{"formula": "Hg2STe", "sg": "Pmn2_1, #31", "case": "P = 1.5 GPa", "xc": "DFT-PBEsol", "volume per atom [Å3/atom]": 28.7}
{"formula": "Mg2Ga3AlO8", "sg": "R3m, #160", "case": "-1.5% isotropic strain within the (0001) plane", "xc": "DFT-PBEsol", "volume per atom [Å3/atom]": 9.9}